Computed values

Ir3LaGe2 (P6/mmm)
functional: GGA-PBEsol
density of states within about 0.2 eV of the Fermi level: 0.341 states/eV per atom

MoMnCS (P-6m2)
functional: PW91
net magnetic moment: 0.55 μB per atom

BiGaRu3Y (P-6m2)
functional: GGA-PBEsol
formation energy: -0.02 eV per atom

Nb3TaN4 (Pmm2), +3% biaxial strain in the (001) plane
functional: PET-OMat-S (machine-learned potential)
volume: 11.6 Å³ per atom

Al2GaIn4P7 (R3m), -3% uniaxial strain along [0001], other dimensions held
functional: GGA-PBEsol
computed smallest direct gap: 0.876 eV

Cu3GeO4 (Cm)
functional: rVV10
density of states within about 0.2 eV of the Fermi level: 0.703 states/eV per atom
spin polarisation near the Fermi level: -3.42 %
largest spin moment on one atom: 0.384 μB

SnZnTi6 (P-6m2), -0.5% biaxial strain in the (11-20) plane
functional: r2SCAN+rVV10
computed band gap: 0.00 eV

TiNbSrBaO6 (Pmmm)
functional: MACE-MPA-0 (machine-learned potential)
volume: 13.4 Å³ per atom

Hf4C3N (Cmmm), +3% uniaxial strain along [100]
functional: PET-OMAD-S (machine-learned potential)
energy relative to the unstrained cell: 12.37 meV/atom
uniaxial stress, positive in tension: 11.03 GPa

HfF2I2 (Cmmm), +0.8% uniaxial strain along [100]
functional: SevenNet-l3i5+D3(BJ) (machine-learned potential)
energy relative to the unstrained cell: 0.944 meV/atom
uniaxial stress, positive in tension: 1.210 GPa

ZnMnTe2 (P-3m1)
functional: GGA-PBE
remark: not the ground state
formation energy: -0.11 eV per atom

AlGaAu6F12 (R-3m), at 10 GPa
functional: HSE06@PBE
computed smallest direct gap: 1.354 eV